beta-ZrNCl, two-dimensional (2D) nanosheet, 2 layers by optB88-vdW -> cleavage energy E_cl 0.32 J m⁻²
HfO2 (space group P-3m1), two-dimensional (2D) nanosheet, 3 layers by DFT (LDA) -> cleavage energy E_cl 0.11 J m⁻²
GeBi2Te4 (space group R3m), two-dimensional (2D) nanosheet, 2 layers by DFT (LDA) -> cleavage energy E_cl 0.37 J m⁻²
MoTe4Br (space group P-1), two-dimensional (2D) nanosheet, 2 layers by DFT (LDA) -> cleavage energy E_cl 0.26 J m⁻²
CdI2 (space group R-3m), sheet, 2 layers by PBE+D3(BJ) -> cleavage energy E_cl 0.23 J m⁻²
alpha-PtO2 (space group P63mc), two-dimensional (2D) nanosheet, 2 layers by MACE-MPA-0+D3(BJ) (machine-learned potential) -> cleavage energy E_cl 0.73 J m⁻²
PtS2 (space group P-3m1), two-dimensional (2D) nanosheet, 2 layers by MACE-MPA-0+D3(BJ) (machine-learned potential) -> cleavage energy E_cl 0.62 J m⁻²
PbBrI (space group P3m1), two-dimensional (2D) nanosheet, 1 layer by DFT (LDA) -> cleavage energy E_cl 0.13 J m⁻²
HfTaS2Te2 (space group P2/m), two-dimensional (2D) nanosheet, 1 layer by PBE+D3(BJ) -> cleavage energy E_cl 0.55 J m⁻²
MoSSe (space group Cm), two-dimensional (2D) nanosheet, 3 layers by r2SCAN+rVV10 -> cleavage energy E_cl 0.37 J m⁻²
HfSeTe (space group P3m1), two-dimensional (2D) nanosheet, 4 layers by PBE+D3(BJ) -> cleavage energy E_cl 0.48 J m⁻²
ordered W0.5Mo0.5O3 (space group Pmc21), two-dimensional (2D) nanosheet, 2 layers by r2SCAN+rVV10 (remark: doubtful: it includes the strain energy of another functional's geometry) -> cleavage energy E_cl 0.45 J m⁻²